At the r²SCAN level, intermetallic CaPtGa5 (P4/mmm) shows a NN Pt–Ga separation of 2.58 Å, a closest Ga–Ga contact distance of 2.75 Å and a NN Ca–Ga separation of 2.98 Å.
According to r²SCAN, Nb4V2C3S3 (C2/c) has a calculated bandgap energy of 0.00 eV.